r2SCAN+U run on cobalt carbonate (space group Cmcm) finished: mean electron mass = 15.00 m_e
r²SCAN run on Ir₂SrGeSi (space group P4/nmm) finished: field gradient Vzz (Sr) = 3.15 ×10²¹ V/m², field gradient's asymmetry (Sr) = 0.00, quadrupole coupling size (Sr) = 23.2 MHz, highest NQR line (Sr) = 3.87 MHz, field gradient Vzz (Ge) = -6.52 ×10²¹ V/m², field gradient's asymmetry (Ge) = 0.00